{"compound": "Ge6SSe3Te2", "space_group": "#12", "system": "at 3 gigapascals", "method": "HSE06", "calculated min. direct gap [eV]": 0.177}
{"compound": "Ag2H2OS", "space_group": "#6", "method": "PBE", "average Ag-site bond length (first coordination sphere) [angstrom]": 2.364}
{"compound": "Sr2MnAlO6 (strontium manganese aluminum oxide)", "space_group": "#123", "method": "PBEsol", "volume per atom [Å3/atom]": 10.8}
{"compound": "BaSrTi2O6 (barium strontium titanium oxide)", "space_group": "#225", "system": "+0.5% axial strain in the [110] direction", "method": "PBE", "remark": "doubtful", "directionally averaged hole effective mass (harmonic mean) [mₑ]": 1.186}
{"compound": "InB2N3", "space_group": "Cm", "system": "+4.5% shear strain between [100] and [010]", "method": "PBE0@PBE", "calculated min. direct gap [eV]": 4.406}
{"compound": "intermetallic TaNi3Cu3Ga", "space_group": "#47", "system": "-2.4% axial strain in the [100] direction", "method": "PBEsol", "remark": "doubtful", "mean transverse normal strain [%]": 1.128}
{"compound": "Ga3AlN3As", "space_group": "P3m1", "method": "PBE", "E_form [eV per atom]": -0.27}
{"compound": "RuSi (ruthenium silicide)", "space_group": "#198", "system": "constrained to the FeSi lattice", "method": "PET-MAD-S 1.6+D3(BJ) (machine-learned potential)", "remark": "without LO-TO splitting", "maximum zone-center phonon frequency (no LO-TO splitting) [cm⁻¹]": 570}